Sr₂BN₂F (Pnma, No. 62)
functional: HSE06
calculated smallest direct gap: 3.63 eV